Cs4AuHCl2 [P2/m] | r2SCAN meta-GGA | lattice parameter a 8.553 Å | b-axis length 4.919 Å | lattice parameter c 8.562 Å
LaNiCuAl2 [P4/nmm], (100) face, slab thickness = 6.3 Å | r2SCAN meta-GGA | average DOS within approximately ±0.2 eV of the Fermi level 0.786 states/eV per atom
InAl3AsP3 [Pmm2] | GFN1-xTB (tight binding) | bulk modulus B_0 68 GPa
PtTe [R-3m], substitutional arsenic impurity at the tellurium site, 1/14 substitution | r2SCAN+rVV10+SOC (remark: doubtful: it includes the strain energy of another functional's geometry) | substitution energy E_sub 0.4 eV
RbLaTl2Br6 [R3], substitutional selenium impurity at the bromine site (2-fold site), doped with 8.33% selenium | CAM-B3LYP | calculated HOMO-LUMO gap 4.304 eV | cell spin magnetic moment 1 μB | maximum local spin moment 0.763 μB
HfZr2PtTe8 [P3m1], neutral missing tellurium atom (site 3 of 8), 36-atom supercell | DFT-LDA | average DOS within approximately ±0.4 eV of the Fermi level 0.429 states/eV per atom
GdAgSi [P-62m], substitutional hafnium impurity at the gadolinium site, 1/9 substitution | DFT (PBEsol) | average DOS within approximately ±0.4 eV of the Fermi level 0.394 states/eV per atom | spin polarization near E_F -29.47 % | cell spin magnetic moment 56.33 μB | maximum local spin moment 7.008 μB
ScZr3Rh12 [P4/mmm] | r2SCAN meta-GGA | average DOS within approximately ±0.4 eV of the Fermi level 0.849 states/eV per atom
V8AlGe2 [C2/m], (001) face, slab thickness = 11.2 Å | DFT (PBEsol) | average nearest-neighbour interatomic distance 2.457 Å | vertical distance between the film's topmost and bottommost nuclei 10.46 Å | minimum interatomic distance 2.368 Å
Cs4Fe2O5 [C2/c], neutral missing oxygen atom (site 2 of 3), 44-atom supercell | HSE06 hybrid DFT (remark: not the ground state) | calculated largest spacing between adjacent energy levels near the Fermi level 1.793 eV | calculated HOMO-LUMO gap 1.793 eV | cell spin magnetic moment 38 μB | maximum local spin moment 3.864 μB
tribarium silicate (Ba3SiO5) [P-43m], substitutional aluminum impurity at the silicon site, 1/4 substitution | DFT-LDA | calculated largest spacing between adjacent energy levels near the Fermi level 3.222 eV | calculated HOMO-LUMO gap 0.000 eV
Fe4ZnGa [C2/m], (010) surface, 4.0 Å film | DFT (PBEsol) | WF 4.7 eV
Pd4CuAl3 [P4/mmm] | DFT (PBEsol) | heat of formation -0.8 eV/atom
Y8Zn2In [C2/m], (110) surface, 14.4 Å film | HSE06 hybrid DFT (remark: doubtful: it includes the strain energy of another functional's geometry) | surface formation energy 1.1 J/m^2
Li2SnF6 [P42/mnm], neutral F vacancy (site 1 of 2), 36-atom cell | DD-RSH-CAM (remark: doubtful) | calculated largest spacing between adjacent energy levels near the Fermi level 4.991 eV
Ti4RuNi3Si4 [Pm], neutral Si-on-Ti antisite (site 2 of 4), 24-atom cell, from the pure elements | DFT (PBEsol) | energy of formation 2.3 eV